Calculated properties

At the DFT (PBEsol) level, Li8O16SSe3 (P1) shows a mixing energy relative to Li2SO4 and Li2SeO4 in the P21/c structure of 1.640 meV/atom.